First-principles data

ordered Mo₀.₆₂₅W₀.₃₇₅ (P4/mmm)
functional: vdW-DF-cx
density of states within about 0.2 eV of the Fermi energy: 0.505 states/eV per atom